When an S atom (in F3S, which has no bond to the surface; bonded to 3 F) of reacted SF4 (split into F3S (with no bond to the surface) and F (on Hf)) on fluorinated (-111) surface of monoclinic HfO2 with 18.3 F atoms per nm² (coverage 0.76 × 10¹⁴ cm⁻²) is calculated with HSE06 ΔSCF on r2SCAN+rVV10 geometries (remark: its lab check passed, but had no case like this; the surface is metastable, as it has a lower form; other products may be lower; less sure, as electrons probably drifted into a level that the hole pulls down; functionals disagree widely), the EB(S 2p3/2) (adsorbate-free surface E_vac = 0, calibrated to one experimental line) is 178.67 eV.